Calculated properties

r2SCAN+rVV10 run on a-InGaZnO4 surface at a coverage of 6.9 OH/nm², gain peak (mostly the O-H stretch of hydrogen-bonded OH bonded to Ga and In; the lower in wavenumber of 2 such) in the infrared difference spectrum (after less before, reacting groups only, field normal to the surface, 20 cm-1 line width) of the step O-H* + MoO2Cl2 → O-MoO2Cl* + HCl, in-plane cell area of 1.2 nm² (remark: not checked against measurements; one small patch, and a learned potential made the glass; the product may have lower forms) finished: increase in infrared intensity per cell (equivalent single line of the same height) = 17 km/mol
r2SCAN+rVV10 run on pristine Ru(0001) slab, gain peak (mostly the C-O stretch of O bonded to C and Ru) in the infrared difference spectrum (after less before, reacting groups only, field normal to the surface, 20 cm-1 line width) of the step CoCp(CO)2 → Co(C5H5)(CO)* + CO*, in-plane cell area of 1.0 nm² (remark: not checked against measurements; the product may have lower forms) finished: increase in infrared intensity per cell (equivalent single line of the same height) = 14 km/mol
r2SCAN+rVV10 run on dimerized Si(100)-(2×1) slab with one Si–OH and one Si–H bond per dimer (all Si–OH on the same side of the row), gain peak (mostly the wag of CH2 bonded to C and N) in the infrared difference spectrum (after less before, reacting groups only, field normal to the surface, 20 cm-1 line width) of the step O-H* + Hf(NEtMe)4 → O-Hf(NEtMe)3* + HNEtMe, in-plane cell area of 1.2 nm² (remark: not checked against measurements; the product may have lower forms) finished: increase in infrared intensity per cell (equivalent single line of the same height) = 6.0 km/mol
r2SCAN+rVV10 run on hydroxylated α-Al2O3(0001), with 15.3 bridging OH per nm², gain peak (mostly the O-H stretch of hydrogen-bonded OH bonded to two Al; the higher in wavenumber of 2 such) in the infrared difference spectrum (after less before, reacting groups only, field normal to the surface, 20 cm-1 line width) of the step O-H* + SiPh(OMe)3 → O-SiPh(OMe)2* + MeOH, 1.4 nm² cell (remark: not checked against measurements; the product may have lower forms) finished: increase in infrared intensity per cell (equivalent single line of the same height) = 91 km/mol
r2SCAN+rVV10 run on (101) surface of α-cristobalite SiO2 with 4.9 Q³ silanols/nm², gain peak (mostly the antisymmetric C-H stretch of CH3 bonded to Ga) in the infrared difference spectrum (after less before, reacting groups only, field normal to the surface, 20 cm-1 line width) of the step Hf-O-H* + GaMe3 → Hf-O-GaMe2* + CH4 (earlier: HfCl4 binds at O-H and loses Cl as HCl, then H2O replaces the grafted group's Cl with OH, releasing HCl (three times)), in-plane cell area of 1.6 nm² (remark: not checked against measurements; the product may have lower forms) finished: increase in infrared intensity per cell (equivalent single line of the same height) = 8.6 km/mol
r2SCAN+rVV10 run on bare Mo(110), gain peak (mostly the Si-H stretch of SiH bonded to four Mo) in the infrared difference spectrum (after less before, reacting groups only, field normal to the surface, 20 cm-1 line width) of the step SiH2* → SiH* + H* (earlier: SiH4 dissociates at its bond to H, then the fragment gives H to the face), 1.1 nm² cell (remark: not checked against measurements; the product may have lower forms) finished: increase in infrared intensity per cell (equivalent single line of the same height) = 34 km/mol
r2SCAN+rVV10 run on hydroxylated monoclinic HfO2(-111) with terminal and bridging OH densities of 2.3 and 2.3 nm⁻² respectively, gain peak (mostly the O-H stretch of OH bonded to Hf and Ru) in the infrared difference spectrum (after less before, reacting groups only, field normal to the surface, 20 cm-1 line width) of the step O-H* + Ru(EtCp)(dmpd) → O-Ru(EtCp)* + Hdmpd (dmpd = 2,4-dimethylpentadienyl), in-plane cell area of 1.3 nm² (remark: not checked against measurements; the product may have lower forms) finished: increase in infrared intensity per cell (equivalent single line of the same height) = 2.4 km/mol